First-principles data

Compound & Space group & System & Theory & Remark & Result \\
\hline
HfO2 & Pca21 & C on O's site, on the O site with 4 Hf neighbours at a mean 2.18 Å, net spin 0 μB at charge +4 and 1 μB at charge +3, in a metastable form at charge +3 & DD-r2SCAN & it has rearranged away from the named sites; such values missed their lab check & photon energy of vertical emission on electron capture at charge +4, if radiative 0.72 eV; vertical photoionization energy for electron emission from charge state +3 3.50 eV; vertical optical emission energy, defect to valence band, charge +3 before capture 3.38 eV; Franck-Condon photoionization energy for hole release from charge +4 6.16 eV \\
isolated Ta adatom on Cu(110) under 3% biaxial compressive strain & - & - & DFT-PBEsol & the same calculation in r2SCAN+rVV10 missed its lab check on metal adatoms; the adatom is metastable, as it's lower once it enters or rearranges the surface; the adatom is partly embedded, or the surface buckles under it & adatom adsorption energy E_ads (gas-phase atom as zero, negative if bound) -6.354 eV \\